First-principles data

Within r2SCAN, spinel Lu₂MnS₄ is found to have an electron density-of-states effective mass of 0.54 m₀, a 300 K effective density of conduction-band states N_C of 9.9e+18 per cm³, an energy of the next same-spin conduction band above the lowest conduction band of 0.20 eV, an effective hole mass of 1.1 m₀, a valence band DOS mass of 1.7 m₀ and a N_v at 300 K of 5.7e+19 per cm³.

Within r²SCAN+rVV10, NaPbMgCl6 (P-31c) is found to have an electron density-of-states effective mass of 1.1 m₀, a 300 K effective density of conduction-band states N_C of 3.1e+19 per cm³, an energy of the next same-spin conduction band above the lowest conduction band of 0.00 eV, an energy separation to the opposite-spin conduction band minimum of 4.63 eV, an effective hole mass of 8.6 m₀ and a valence band DOS mass of 12 m₀.

Within r²SCAN+rVV10, K₂TlScCl₆ (R3) is found to have an electron density-of-states effective mass of 5.8 m₀, a 300 K effective density of conduction-band states N_C of 3.5e+20 per cm³, an energy difference between the first and second conduction bands of 0.03 eV, an effective hole mass of 2.3 m₀, a valence band DOS mass of 2.7 m₀ and a N_v at 300 K of 1.1e+20 per cm³.

C₁₀H₁₁ClN₂O₂S (P1̄) was studied in r²SCAN+rVV10, where its electron density-of-states effective mass equals 11 m₀, its 300 K effective density of conduction-band states N_C equals 8.6e+20 per cm³, its energy difference between the first and second conduction bands equals 0.00 eV, its effective hole mass equals 8.4 m₀, its valence band DOS mass equals 9.1 m₀ and its N_v at 300 K equals 6.9e+20 per cm³.

PdV₂O₆ (C2/c) was studied in r2SCAN, where its electron density-of-states effective mass equals 2.2 m₀, its 300 K effective density of conduction-band states N_C equals 8.2e+19 per cm³, its energy difference between the first and second conduction bands equals 0.38 eV, its effective hole mass equals 2.1 m₀, its valence band DOS mass equals 2.3 m₀ and its N_v at 300 K equals 8.9e+19 per cm³.

Within r²SCAN+rVV10, AcIClF (R3m) is found to have an electron density-of-states effective mass of 0.75 m₀, a 300 K effective density of conduction-band states N_C of 1.6e+19 per cm³, an energy difference between the first and second conduction bands of 1.34 eV, an effective hole mass of 1.8 m₀, a valence band DOS mass of 4.5 m₀ and a N_v at 300 K of 2.4e+20 per cm³.

Within r²SCAN+rVV10, Na₂SrCeCl₈ (P2/m) is found to have an electron density-of-states effective mass of 36 m₀, a 300 K effective density of conduction-band states N_C of 5.3e+21 per cm³, an energy difference between the first and second conduction bands of 0.15 eV, an effective hole mass of 3.5 m₀, a valence band DOS mass of 7.3 m₀ and a N_v at 300 K of 5e+20 per cm³.

RbGa₃Br₈ (C2/m) was studied in r²SCAN+rVV10, where its electron density-of-states effective mass equals 3.4 m₀, its 300 K effective density of conduction-band states N_C equals 1.6e+20 per cm³, its energy difference between the first and second conduction bands equals 0.11 eV, its effective hole mass equals 4.2 m₀, its valence band DOS mass equals 9.3 m₀ and its N_v at 300 K equals 7.1e+20 per cm³.

Within r2SCAN, SrZnPuO₅ (C2/c) is found to have an electron density-of-states effective mass of 6.1 m₀, a 300 K effective density of conduction-band states N_C of 3.8e+20 per cm³, an energy of the next same-spin conduction band above the lowest conduction band of 0.04 eV, an effective hole mass of 25 m₀, a valence band DOS mass of 13 m₀ and a N_v at 300 K of 1.1e+21 per cm³.

Within r²SCAN+rVV10, rubidium tetrathiotungstate (Rb₂WS₄) (Pnma) is found to have an electron density-of-states effective mass of 1.2 m₀, a 300 K effective density of conduction-band states N_C of 3.5e+19 per cm³, an energy difference between the first and second conduction bands of 0.12 eV, an effective hole mass of 1.8 m₀, a valence band DOS mass of 2.4 m₀ and a N_v at 300 K of 9.3e+19 per cm³.

babingtonite (Ca₂Fe₂Si₅O₁₄(OH)) was studied in r²SCAN+U, where its electron density-of-states effective mass equals 22 m₀, its 300 K effective density of conduction-band states N_C equals 2.7e+21 per cm³, its energy of the next same-spin conduction band above the lowest conduction band equals 0.00 eV, its valence band DOS mass equals 17 m₀, its N_v at 300 K equals 1.8e+21 per cm³ and its E(VB) − E(VB−1) in the spin channel of the valence-band maximum equals 0.04 eV.

Within r²SCAN+rVV10, FrPbCl₃ (P4/mbm) is found to have an electron density-of-states effective mass of 0.49 m₀, a 300 K effective density of conduction-band states N_C of 8.6e+18 per cm³, an energy difference between the first and second conduction bands of 0.10 eV, an effective hole mass of 0.27 m₀, a valence band DOS mass of 0.26 m₀ and a N_v at 300 K of 3.3e+18 per cm³.

Ca2MgWO6 (I4/m) was studied in r2SCAN, where its electron density-of-states effective mass equals 4.3 m₀, its 300 K effective density of conduction-band states N_C equals 2.2e+20 per cm³, its energy difference between the first and second conduction bands equals 0.00 eV, its effective hole mass equals 3.2 m₀, its valence band DOS mass equals 10 m₀ and its N_v at 300 K equals 8.3e+20 per cm³.

Li₂ZnSe₂ (P3m1) was studied in r²SCAN+rVV10, where its electron density-of-states effective mass equals 0.17 m₀, its 300 K effective density of conduction-band states N_C equals 1.8e+18 per cm³, its energy difference between the first and second conduction bands equals 2.88 eV, its effective hole mass equals 0.73 m₀, its valence band DOS mass equals 1.0 m₀ and its N_v at 300 K equals 2.6e+19 per cm³.

Within r²SCAN+rVV10, ordered Sr₀.₅Ca₀.₅PbCl₄ (P2/m) is found to have an electron density-of-states effective mass of 1.1 m₀, a 300 K effective density of conduction-band states N_C of 3e+19 per cm³, an energy difference between the first and second conduction bands of 0.68 eV, an effective hole mass of 1.7 m₀, a valence band DOS mass of 2.2 m₀ and a N_v at 300 K of 8.3e+19 per cm³.

ordered Rb₁.₅Li₀.₅CrO₄ (P3̄m1) was studied in r2SCAN, where its electron density-of-states effective mass equals 15 m₀, its 300 K effective density of conduction-band states N_C equals 1.4e+21 per cm³, its energy difference between the first and second conduction bands equals 0.00 eV, its effective hole mass equals 6.2 m₀, its valence band DOS mass equals 17 m₀ and its N_v at 300 K equals 1.8e+21 per cm³.

Within r²SCAN+rVV10, RbFeSe₂ (C2/c) is found to have an electron density-of-states effective mass of 4.6 m₀, a 300 K effective density of conduction-band states N_C of 2.5e+20 per cm³, an energy of the next same-spin conduction band above the lowest conduction band of 0.03 eV, an effective hole mass of 1.1 m₀, a valence band DOS mass of 1.7 m₀ and a N_v at 300 K of 5.8e+19 per cm³.

Er₂CdS₄ (Fd3̄m) was studied in r2SCAN, where its electron density-of-states effective mass equals 0.26 m₀, its 300 K effective density of conduction-band states N_C equals 3.4e+18 per cm³, its energy difference between the first and second conduction bands equals 1.15 eV, its effective hole mass equals 1.0 m₀, its valence band DOS mass equals 2.6 m₀ and its N_v at 300 K equals 1.1e+20 per cm³.

Within r²SCAN+rVV10, C₆H₆CuN₂O₄ (C2/c) is found to have an electron density-of-states effective mass of 18 m₀, a 300 K effective density of conduction-band states N_C of 1.8e+21 per cm³, an energy of the next same-spin conduction band above the lowest conduction band of 0.00 eV, an effective hole mass of 11 m₀, a valence band DOS mass of 7.4 m₀ and a N_v at 300 K of 5e+20 per cm³.

ZnIn₂SeS₃ (P1) was studied in r²SCAN+rVV10, where its electron density-of-states effective mass equals 0.20 m₀, its 300 K effective density of conduction-band states N_C equals 2.2e+18 per cm³, its energy difference between the first and second conduction bands equals 1.42 eV, its effective hole mass equals 0.67 m₀, its valence band DOS mass equals 1.1 m₀ and its N_v at 300 K equals 2.9e+19 per cm³.

Within r2SCAN, Fr₂NaYF₆ (Fm3̄m) is found to have an electron density-of-states effective mass of 0.40 m₀, a 300 K effective density of conduction-band states N_C of 6.3e+18 per cm³, an energy difference between the first and second conduction bands of 1.29 eV, an effective hole mass of 5.2 m₀, a valence band DOS mass of 25 m₀ and a N_v at 300 K of 3e+21 per cm³.

Within r2SCAN, Na₃Cu(NO₃)(P₂O₇)·3H₂O (P2₁/m) is found to have an electron density-of-states effective mass of 21 m₀, a 300 K effective density of conduction-band states N_C of 2.5e+21 per cm³, an energy of the next same-spin conduction band above the lowest conduction band of 1.24 eV, an effective hole mass of 24 m₀, a valence band DOS mass of 11 m₀ and a N_v at 300 K of 9.5e+20 per cm³.

Within r²SCAN+rVV10, RbTlMnSe₂ (C2/m) is found to have an electron density-of-states effective mass of 1.6 m₀, a 300 K effective density of conduction-band states N_C of 5.3e+19 per cm³, an energy of the next same-spin conduction band above the lowest conduction band of 0.54 eV, an effective hole mass of 2.9 m₀, a valence band DOS mass of 5.3 m₀ and a N_v at 300 K of 3e+20 per cm³.

LaTi4(PO4)6 (P1) was studied in r²SCAN+U, where its electron density-of-states effective mass equals 17 m₀, its 300 K effective density of conduction-band states N_C equals 1.7e+21 per cm³, its energy of the next same-spin conduction band above the lowest conduction band equals 0.02 eV, its energy separation to the opposite-spin conduction band minimum equals 0.01 eV, its valence band DOS mass equals 13 m₀ and its N_v at 300 K equals 1.2e+21 per cm³.